{"formula": "pyrite-type NiS2", "case": "Pt atom occupying a Ni lattice site, 1-in-8 replacement", "xc": "DFT-PBEsol", "a [angstrom]": 5.562, "average of the 6 shortest interatomic distances from the doping site [angstrom]": 2.410, "change in average atomic volume [%]": 2.286}
{"formula": "TiTaAl4", "sg": "Amm2", "xc": "DFT-PBE", "a [angstrom]": 4.001, "unit-cell parameter b [angstrom]": 3.928, "c lattice constant [angstrom]": 12.24, "ρ [g/cm³]": 5.813, "average nearest-neighbour interatomic distance [angstrom]": 2.727, "minimum atomic pair distance r_min [angstrom]": 2.715}